First-principles data

| Compound | Space group | Case | Functional | Remark | Substitution energy [eV] |
|---|---|---|---|---|---|
| orthorhombic W2TiMoTe8 | Pmm2 | point defect In_Ti, 1 out of 4 | optB88-vdW | doubtful: it includes the strain energy of another functional's geometry | 2.94 |